Computed values

Compound; Symmetry; Case; Theory; Remark; Result
K₂Sr₃La₂O₇; No. 71; +2.4% uniaxial strain parallel to [100]; DFT-PBEsol; -; volume 18.3 Å³/atom
ordered SrHf₀.₅Ti₀.₅O₃; No. 38; -; rVV10; doubtful; hole mass (harmonic mean over directions) 1.462 m_e